Within hybrid DFT (HSE06), Cd incorporated on the Ga sublattice (Cd_Ga) in orthorhombic GeGa₂O₄ in #40 (substitution level 1/12) is found to have an a-axis length of 8.353 Å, a cell length b of 9.903 Å, a length of lattice vector c of 5.117 Å, an average distance from the dopant site to its 4 nearest neighbors of 2.168 Å and a per-atom volume change ΔV/V_0 of 1.081 %.
A neutral vacancy on the Mg sublattice (V_Mg) in tetragonal ordered MgGa₄.₅Al₀.₅ in #123 (calculated in a cell of 24 atoms) was studied in DFT (r2SCAN), where its density of states N(E) averaged over approximately E_F ± 0.4 eV equals 0.357 states/eV per atom.
monoclinic PtTa₂Se₆ in #12 was studied in optPBE-vdW (remark: doubtful: it includes the strain energy of another functional's geometry), where its ΔH_f equals -0.66 eV per atom.
Within DFT (r2SCAN), the (110) surface of Cs2Pt3Te4 in Fmmm (12.1 Å film) is found to have a calculated E_g of 0.00 eV.
A nanosheet of trigonal Pd₃V₂S₈ in #164 (layer count 2) was studied in rVV10, where its electron affinity equals 5.44 eV.
the alpha-CsReO₄ (001) surface (film thickness 14.7 Å) was studied in DFT-LDA, where its surface energy γ equals 0.23 J m⁻².
Within hybrid DFT (HSE06), the monoclinic CoTi₂S₄ (001) surface in #12 (film thickness 10.2 Å) is found to have a calculated E_g of 0.00 eV.
Within PET-OMat-S (machine-learned potential), the orthorhombic YbNiGa (001) surface in #62 (film thickness 11.0 Å) is found to have a surface energy γ of 1.40 J m⁻².